Calculated properties

[r2SCAN] nickel monosilicide (NiSi) (space group #62), MnP prototype, b < a < c setting, [011] tensile loading, other stresses relaxed to zero: Young's modulus E in the linear elastic regime = 251 GPa
[r2SCAN] carbon (C) (space group #227), [111] compression with full transverse and shear relaxation: Young's modulus E in the linear elastic regime = 1235 GPa
[r2SCAN] cobalt disilicide (CoSi2) (space group #225), CaF2-type, under uniaxial tensile stress along [210]: Young's modulus E in the linear elastic regime = 184 GPa
[r2SCAN] TiSi2 (space group Fddd), C54 structure, axes b < a < c, in tension along [101], other stresses relaxed: Young's modulus E in the linear elastic regime = 223 GPa
[r2SCAN] Ge (space group Fd-3m), in tension along [110], other stresses relaxed: Young's modulus E in the linear elastic regime = 135 GPa
[r2SCAN] silicon nitride (Si3N4) (space group #176), β-Si3N4 type, [0001] tension, other stress components relaxed: Young's modulus E in the linear elastic regime = 534 GPa
[r2SCAN] tantalum trialuminide (TaAl3) (space group #139), D022 structure, in tension along [110], other stresses relaxed: Young's modulus E in the linear elastic regime = 322 GPa
[r2SCAN] molybdenum disilicide (MoSi2) (space group #139), C11b crystal, stretched in the [101] direction, cell otherwise free to relax: Young's modulus E in the linear elastic regime = 502 GPa
[r2SCAN] silicon carbide (SiC) (space group #186), 4H, uniaxial tensile stress along [10-10]: Young's modulus E in the linear elastic regime = 503 GPa
[r2SCAN] Ir (space group Fm-3m), in tension along [211], other stresses relaxed: Young's modulus E in the linear elastic regime = 614 GPa